Q: What does r²SCAN give for Cu substituting for Ni at the (110) twin boundary in MnP-type NiSi (substituting on the most compressed Ni site, one solute atom per 0.68 nm²) (remark: not checked against measurements)?
A: The segregation energy from a substitutional site in bulk NiSi (negative if bound) is 0.02 eV.